DFT results

reaction BH(NH₂)(g) + e⁻ → BH(g) + NH₂⁺(g) + 2e⁻ by CCSD(T)//ωB97X-D3(BJ) (remark: not checked against measurements) -> thermochemical threshold E_th(0 K) 16.01 eV